First-principles data

DFT (PBE) predicts that calcium on the barium site (CaBa) in Ba3 N1 [P6_3/mcm] (doped with 5.56% calcium) has a DOS within ~0.4 eV of E_F of 0.878 states/eV per atom.
DFT (PBE) predicts that C1 Hf3 N2 [P-3m1] has a DOS within ~0.4 eV of E_F of 0.251 states/eV per atom.
DFT (PBEsol) predicts that a neutral Ag-on-Y antisite in MgYAg [P31m] (27-atom cell) has a DOS within ~0.4 eV of E_F of 0.788 states/eV per atom.
DFT (r2SCAN) predicts that Li1 Mn1 Pd2 [Fm-3m] has a DOS within ~0.4 eV of E_F of 0.240 states/eV per atom, a near-E_F spin polarization of -7.61 % and a highest spin moment of any atom of 4.053 μ_B.